First-principles data

Task: estimate the r2SCAN+rVV10, for the best-conducting or the mean polarisation result for LuCd$_2$ (P6/mmm) (wavelength: 830, thickness: 10).
Answer: E$_{pl}$ of the lowest plasmon mode (best-conducting or average polarization) 5.30 eV